Calculated properties

Crystal & Symmetry & Case & Method & Result \\
\hline
half-Heusler MgNiSb & - & In atom occupying a Mg lattice site (In_Mg), substitution level 1/8 & optPBE-vdW & DOS near EF (about ±0.4 eV) 0.468 states/eV per atom \\
Ba₅Bi₂O₂ & C2/m, No. 12 & Te atom occupying a Bi lattice site (Te_Bi), substitution level 1/8 & DFT-PBEsol & calculated largest Eg near the Fermi energy 0.822 eV; calculated E_LUMO − E_HOMO 0.000 eV \\
MgCd4HgTe6 & Cm & neutral Te vacancy (site 6 of 6), 36-atom cell & DFT-PBEsol & calculated largest Eg near the Fermi energy 1.046 eV; calculated E_LUMO − E_HOMO 1.046 eV \\
NiCuZnAl & P4mm, No. 99 & - & DFT-HSE06 & DOS near EF (about ±0.4 eV) 0.256 states/eV per atom \\